First-principles data

Crystal  Case  Method  Remark  Result
amorphous InGaZnO4 of low density (5.24 g/cm³)  O atom (neighbours Zn at 1.91 Å (which has 4 O), Zn at 1.97 Å (4 O), In at 2.11 Å (6 O)), defect-free, quenched sample 3, 1 eV broadening, energy scale calibrated to ZnO's measured peak  LAK with a full core hole on r2SCAN geometries  not checked against measurements; a learned potential made the glass  peak cross-section of the O K-edge absorption (1st of 3 peaks) 0.87 Mb; peak cross-section of the O K-edge absorption (2nd of 3 peaks) 0.79 Mb; peak cross-section of the O K-edge absorption (3rd of 3 peaks) 0.37 Mb
(101) surface of α-cristobalite SiO2 with a single-silanol density of 4.9 nm⁻²  surface O atom (bonded to H and Si, and to Hf of the adsorbate; level with the adsorbate-free surface's top heavy atom) beside the adsorbed product of the step O-HfCl3* + H2O → O-HfCl2(OH)* + HCl (earlier: HfCl4 binds at O-H and loses Cl as HCl), adsorbed at an areal density of 0.61/nm²  PBEsol ΔSCF on r2SCAN+rVV10 geometries  its lab check passed, but had no case like this; the product may have lower forms  core-level O 1s binding energy (from the vacuum level of the adsorbate-free surface, calibrated to one measured line) 539.67 eV; core-level O 1s binding-energy shift (relative to the substrate's own line) 1.73 eV
a-HfO2 (6.7 OH/nm²)  reaction [C6H5S]* + HfCp(NMe2)3 → NMe2* + [C6H5S]Hf(C5H5)(NMe2)2 (HfCp(NMe2)3 = (cyclopentadienyl)tris(dimethylamido)hafnium) at a full inhibitor layer of benzenethiol (bound by PhSH + OH* → C6H5S* + H2O; 4.2 per nm²), less one molecule per cell,, supercell area of 1.19 nm²  r2SCAN+rVV10  not checked against measurements; from a constrained structure, not a true saddle; one patch of a glass that a learned potential made  transition-state energy (relative to the separated reactants) 0.73 eV; activation barrier (from the adsorbed state) 1.63 eV
bare Ru(0001) surface  reaction Ru(tmm)(CO)3 → Ru(tmm)(CO)2* + CO* (Ru(tmm)(CO)3 = tricarbonyl(trimethylenemethane)ruthenium) at a full inhibitor layer of butylphosphonic acid (bound by BuPO3H2 → PC4H10O3* + ½ H2; 5.7 per nm²), less one molecule per cell,, cell footprint 1.57 nm², gas pressure set to 10 Pa  transition-state theory on r2SCAN+rVV10  not checked against measurements; from a constrained structure, not a true saddle; the final products' energy is unknown; the inhibitors move aside, over an unknown barrier; the reference layer relaxed to a lower form; with estimated vibrations  log10 of the net rate per site in s⁻¹, ignoring competing reactions (150 °C) -34.8; log10 of the net rate per site in s⁻¹, ignoring competing reactions (250 °C) -28.4; log10 of the net rate per site in s⁻¹, ignoring competing reactions (350 °C) -24.0